Simulation summary

amorphous InGaO_x (In/Ga = 1/5), Ga atom (neighbours O at 1.81, 1.82 and 1.87 Å; nearest metal Ga at 2.74 Å; 1.84 Å from the defect) at an O vacancy (charge +1; the missing O was bonded to 3 Ga; nearest metals Ga at 1.8 Å, Ga at 2.2 Å, Ga at 2.4 Å, Ga at 3.4 Å and Ga at 3.5 Å) | LAK on r²SCAN geometries (remark: not checked against measurements; a learned potential made the glass; the isotropic part lacks core polarization; this form is never the stable one in HSE06) | ⁶⁹Ga isotropic HFC constant: 661 MHz | ⁶⁹Ga hyperfine tensor principal component with the smallest absolute value: 604 MHz | principal ⁶⁹Ga hyperfine coupling constant of intermediate magnitude: 607 MHz | ⁶⁹Ga hyperfine principal value (largest in magnitude): 773 MHz
TaTiN$_2$ (I4$_1$/amd, #141), Cu$_{\mathrm{Ta}}$, alloy with an ordered atomic arrangement | DFT (r2SCAN) (remark: not checked against measurements) | Cu impurity formation energy, referenced to bulk Cu and bulk Ta: 2.02 eV
reaction CHCHCHCHCHCHCHCH* + O* → CHCHCHCHCHCHCCH* + OH* on the Cu(111) surface | rev-vdW-DF2 | r(C···H) of the scissile bond in the transition structure: 1.38 Å | r(H···O) of the newly forming bond in the transition structure: 1.25 Å | magnitude of the imaginary vibrational wavenumber at the saddle point, slab kept rigid: 1509 cm^-1 | Bader charge on the adsorbate in the transition state (net): -1.76 e | ZPE difference between transition state and initial state: -0.17 eV
amorphous InGaZnO$_4$, O atom (bonded to 1 In, 1 Ga and 1 Zn; 2.83 Å from the defect) at an O vacancy holding one H (charge -1; as H on metal; the missing O was bonded to 2 Ga and 1 Zn; nearest metals Zn at 1.6 Å, Ga at 1.8 Å, Ga at 1.9 Å, Zn at 3.2 Å and In at 3.3 Å) | DFT (r2SCAN) (remark: such values missed their lab check; a learned potential made the glass; it may ionize in a larger cell; metals trap two of the electrons, and in HSE06 such forms are almost never as stable as charge +1) | C_Q (e²qQ/h) of ¹⁷O: 3.98 MHz | EFG asymmetry parameter η: 0.42
gaseous MoF3(NH2)⁻, quartet, anion of: amidotrifluoromolybdenum | ωB97X-D3(BJ) | distance from the Mo centre to the nearest ligand F atom: 1.937 Å | longest Mo–F distance from the central atom to a ligand: 2.015 Å | interatomic distance d(Mo-N): 1.957 Å | min ∠F-Mo-F: 92 degrees | widest F–Mo–F angle: 168 degrees | narrowest F–Mo–N angle: 91 degrees
Sc at the Σ5 (210)[001] symmetric tilt grain boundary in fcc Rh, one solute atom per 0.81 nm² | DFT (PBEsol) (remark: only its sign in r2SCAN was checked against measurements) | Rice-Wang change in work of separation per solute atom, solute at its most stable site on either fracture surface (negative if embrittling): -0.48 eV
reaction of adsorbed AlH(CH$_3$)$_2$Br with adsorbed TiBr$_3$ to give adsorbed Ti(CH$_3$)Br$_3$ and adsorbed AlH(CH$_3$)Br on Al-terminated γ-TiAl(110) | RPBE//rev-vdW-DF2 (remark: this method puts whole depositions too far uphill; a bond is so stretched that an adsorbate may be little more than its pieces; may include the slab's own magnetism) | reaction energy for separately adsorbed reactants and products: -0.34 eV
the Co adatom on Si-terminated fluorite CoSi2(311), ideal cut, lowest-energy termination | DFT (PBEsol) (remark: the same calculation in r2SCAN missed its lab check on pure metals' adatoms; its lowest form is Si vacancy plus Si adatom plus Co adatom; this ideal face wouldn't be stable in equilibrium) | migration energy along [0$\bar{1}$1]: 1.50 eV | diffusion activation energy Q = E$_f$ + E$_m$ along [0$\bar{1}$1], stoichiometric crystal at 300 °C: 2.09 eV | energy barrier for migration parallel to [0$\bar{1}$1] from the lowest metastable minimum on the path: 1.49 eV | TS energy along [0$\bar{1}$1] relative to the unreconstructed defect: 1.50 eV
hydroxylated wurtzite ZnO(10-10), with 3.0 terminal OH, 3.0 bridging OH and 3.0 H2O per nm², reaction O-H* + Hf(NEtMe)4 → O-Hf(NEtMe)3* + HNEtMe (first ligand exchange), cell cross-section 1.34 nm² parallel to the surface | HSE06-D3(BJ)//r²SCAN+rVV10 (remark: r2SCAN+rVV10 missed its lab check on barriers; a barrierless path may exist) | transition-state energy relative to the adsorbed state: 0.03 eV | E$_{TS}$ relative to separated reactants: -1.38 eV | reverse barrier from the adsorbed products: 0.20 eV
gaseous Te(NH2), name: amidotellurium | r²SCAN-D4//ωB97X-D3(BJ) (remark: not checked against measurements) | ionization energy without geometry relaxation: 8.12 eV | EA (vertical): 1.09 eV | adiabatic electron affinity: 1.50 eV | vertical electron detachment energy of the anion: 1.58 eV
amorphous SiO$_2$ film surface with an areal OH density of 4.1/nm², reaction O-H* + MoO2Cl2 → O-MoO2Cl* + HCl at a full inhibitor layer of acetic acid (bound by AcOH + OH* → C2H3O2* + H2O; 3.4 per nm²), cell footprint 1.45 nm² | optB88-vdW//r²SCAN+rVV10 (remark: not checked against measurements; one patch of a glass that a learned potential made; the slab has a lower form) | E$_{TS}$ relative to the separated reactants: 0.59 eV | ΔE‡ (from the adsorbed state): 1.40 eV | ΔE$_{rxn}$ (separated reactants → adsorbed products): -0.10 eV | ΔE$_{rxn}$ (separated reactants → separated products): 0.33 eV
free pair of neutral aluminum and yttrium atoms, lowest state identified, atoms colliding head-on, vs. initial relative kinetic energy | scalar-relativistic MP2 (remark: not checked against measurements) | distance of closest approach r$_0$ at E = 1 eV: 2.142 Å | distance of closest approach r$_0$ at E = 3 eV: 1.918 Å | distance of closest approach r$_0$ at E = 10 eV: 1.607 Å | distance of closest approach r$_0$ at E = 30 eV: 1.326 Å | distance of closest approach r$_0$ at E = 100 eV: 1.020 Å | distance of closest approach r$_0$ at E = 300 eV: 0.735 Å